According to r2SCAN with HSE06's shift, glassy Ti-Bi-Nb-O (cation ratio Ti:Bi:Nb = 76:12:12) (remark: a learned potential made the glass) has a calculated optical band gap Eg from the Tauc plot of 3.84 eV and a refractive index (633 nm) of 2.424.
According to r²SCAN, glassy lanthanum niobium hafnium oxide (La0.65Nb0.29Hf0.06O1.82) (remark: a learned potential made the glass) has a static relative permittivity of 23.7.